Calculated properties

Crystal  Space group  Theory  Result
BaPbUCoO6  P4/nmm, no. 129  TM  largest spin moment on one atom 2.142 μB
murdochite-type Mg6MnO8  -  MACE-MPA-0 (machine-learned potential)  volume 10 Å³ per atom